Simulation summary

formula  symmetry  theory  result
orthorhombic Te2 Y7  #62  r2SCAN+rVV10  density of states at the Fermi energy 0.56 per eV per atom
triclinic Ag2 Cl8 Mo1 Tl1  #2  r2SCAN+U+rVV10  E$_{f}$ -0.92 eV per atom